The reaction B-C + H2O → B-OH + H-C of one molecule with one B-C bond in amorphous SiBCN with 8 at.% H (Si₂₈B₂₄N₅₄C₈H₁₀ model) (at one 1.61 Å bond picked as typical, with the attacked B bonded to 2 N and 1 C, and the leaving C to 1 B and 3 Si at angles of 102°, 110° and 132° to the bond, with the molecule beside it, before it reacts) was studied in r2SCAN+rVV10 (remark: the glass is a bond-switching model), where its distance from the attacked B to the leaving C equals 1.61 Å, its distance from the attacked B to the molecule's O equals 3.26 Å, its distance from the molecule's O to the transferred H equals 0.97 Å and its distance from the leaving C to the transferred H equals 4.04 Å.